Calculated properties

PET-OMat-S (machine-learned potential) gives GaAl3N4 in Pm-3m an excess enthalpy over a mechanical mixture of Fm-3m AlN and Fm-3m GaN of 28.93 meV/atom.